Crystal & Space group & Method & net magnetic moment μ [Bohr magnetons per atom] \\
\hline
Y₂BiO₂ & P-3m1, trigonal & r2SCAN & 0.00 \\
Rb₂CuVTe₂Se₂ & Fdd2, orthorhombic & r2SCAN+rVV10 & 0.00 \\
Ca₄Al₆S₁₃ & I-43m, cubic & r2SCAN & 0.00 \\
CuAu-ordered InGaP2 & P-4m2 & r2SCANh & 0.00 \\
Cs₂Cd₆Te₇ & P4₂nm, tetragonal & r2SCAN+rVV10 & 0.00 \\
CsCl-type TiRe & - & r2SCAN & 0.00 \\
Pb₂GeO₆ & Pbcn, orthorhombic & SCAN & 0.00 \\
KScTe2 & P63/mmc & r2SCAN & 0.00 \\
CsKGa₂O(BO₃)₂ & C222₁, orthorhombic & r2SCAN & 0.00 \\
Mn3SnBi & Pnma & r2SCAN+rVV10 & 0.00 \\
Cu₄Te₂SCl & I-42m, tetragonal & r2SCAN & 0.00 \\
CaY₂Th₄Se₁₂ & P-31m, trigonal & r2SCAN+rVV10 & 0.00 \\
Mg₄PoSe₃ & C2/m, monoclinic & r2SCAN & 0.00 \\
Ti₇Pt₆Cu₃N₃ & Pm-3m, cubic & r2SCAN & 0.00 \\
In₂ZrSe₂ & P-3m1, trigonal & r2SCAN+rVV10 & 0.00 \\
Rb4KCuO3 & Immm & r2SCAN+rVV10 & 0.00 \\